Calculated properties

O vacancy near the interface of SiO<sub>2</sub> on Si-strained Si<sub>0.75</sub>Ge<sub>0.25</sub>(110), 0.1 Å into the Si0.75Ge0.25 from interface 1, total charge +1, reaction: Si-H-Si → Si-Si + H on a nearby anion
functional: r2SCAN
remark: one path at one site in one model; not checked against measurements
E<sub>a</sub> (forward): 1.87 eV

interstitial O near the interface of Al2O3 on Ga-terminated GaAs(001), 6.2 Å into the amorphous Al2O3 from interface 1, the upper cation-terminated (001) face of GaAs against Al2O3, bonded to 1 Al + 1 O at charge 0, bonded to 3 Al at charge -2
functional: r2SCAN
remark: one site in one model; shallow levels aren't counted; the defect moves or rebonds away from this site; its depth differs with its charge
equilibrium defect charge state across the full band gap of GaAs: -2 e